Computed values

c-CH2CH2CH2CH2CH2/Ru(10-15) by detailed balance with unit sticking on optB88-vdW//rev-vdW-DF2 (remark: the same calculation in rev-vdW-DF2 missed its lab check on binding energies) -> log10 of the desorption rate constant in s⁻¹ (200 °C) 8.3, log10 of the desorption rate constant in s⁻¹ (300 °C) 9.8, log10 of the desorption rate constant in s⁻¹ (400 °C) 10.7
initially bare AlN(10-10), after adsorbing 13.0 H per nm², 0.93 nm² cell by r²SCAN+rVV10 -> number of broken back bonds in the cell 0.0